ordered AlP0.75As0.25 [R3m], biaxial ε∥ = -1%, (0001) plane
functional: r2SCAN+D3(BJ)
computed electronic band gap: 1.56 eV

La2MgY [P4mm]
functional: MACE-MPA-0 (machine-learned potential)
bulk modulus B0: 32 GPa

AlCoMn2 [F-43m], +1% strain along [001], no Poisson relaxation
functional: HSE
largest atomic spin magnetic moment: 3.757 Bohr magnetons
energy relative to the unstrained structure: 0.691 meV per atom
uniaxial stress (+ tensile, − compressive): 1.849 GPa

CrZr7 [Cmmm]
functional: SevenNet-0 (machine-learned potential)
remark: without LO-TO splitting
top zone-centre optical mode: 140 cm-1

MgGePAs [I212121], on the lattice of MgSnPAs
functional: HSEsol
computed electronic band gap: 1.24 eV

CSiVZr [P-3m1], cell parameters taken from TiVCSi
functional: r²SCAN
bulk resistivity at room temperature: 22.2 uOhm cm

WMo3N4 [P-3m1]
functional: LDA (VWN)
DOS near EF (about ±0.2 eV): 0.375 states/eV per atom

FeNi3S4 [P-43m]
functional: MACE-MPA-0 (machine-learned potential)
bulk modulus B0: 58 GPa

Ag2Ga2Se3Te [C2]
functional: GGA-PBEsol
heat of formation: -0.36 eV/atom

Ba2Sc2Si2O [I4/mmm]
functional: HSE
computed electronic band gap: 0.00 eV

AsBiFe4 [Imma]
functional: GGA-PBEsol
net magnetization: 1.57 μ_B/atom

ordered Ta1.5Nb0.5Mo [P4/mmm]
functional: MS-B86bl
cell volume per atom: 16.9 Å3/atom

ordered Zn0.5Hg0.5S [Pmn21]
functional: LDA (VWN)
computed minimum direct energy gap: 0.307 eV

Ba2SrH3O3Br3 [R3], -1% uniaxial strain along [11-20]
functional: HSE06+BSE
index of refraction at 589 nm (excitons included): 1.918

YNi4Ge [Cmmm]
functional: GGA-PBEsol
cell volume per atom: 13.5 Å3/atom

Pd3W [P63/mmc]
functional: GGA-PBEsol
DOS near EF (about ±0.2 eV): 0.761 states/eV per atom
G_Hill: 99.52 GPa
E_Hill: 263.8 GPa
C11: 406.0 GPa
C12: 198.7 GPa
C13: 153.3 GPa

Cu2GeS3TeZn [Cm]
functional: r²SCAN
heat of formation: -0.45 eV/atom

Ag3C6LiNa2 [R32]
functional: LDA
cell volume per atom: 17.9 Å3/atom

AuS2Sc [R3m]
functional: MACE-MPA-0 (machine-learned potential)
bulk modulus B0: 85 GPa

N4VW3 [Pm]
functional: AM05
DOS near EF (about ±0.2 eV): 0.567 states/eV per atom

Co3PtN [Pm-3m]
functional: M06-SX
net magnetization: 1.23 μ_B/atom

Al2BP3 [P3m1], external pressure of 1.5 GPa
functional: GGA-PBEsol
cell volume per atom: 17.2 Å3/atom

rock-salt LaSe [Fm-3m]
functional: LDA
remark: without LO-TO splitting
top zone-centre optical mode: 193 cm-1

Mo2Nb5V [C2], uniaxial strain ∥ [100]: -3%
functional: GGA-PBEsol
cell volume per atom: 16.3 Å3/atom